bare GaAs(110), surface As atom (bonded to 3 Ga, and to Cl of the adsorbate; 0.4 Å below the adsorbate-free surface's top heavy atom) beside reacted Cl2 (split into Cl (on As) and Cl (on Ga)), coverage 0.74 per nm² / r²SCAN ΔSCF on r²SCAN+rVV10 geometries (remark: its lab check passed, but had no case like this; other products may be lower) / arsenic 3d5/2 core-electron binding energy shift (ΔCEBE) from the same level in the substrate 1.19 eV / initial-state component of the As 3d5/2 binding energy shift with respect to the substrate line 0.94 eV / As 3d5/2 core-level shift from the substrate line (final-state part only) 0.25 eV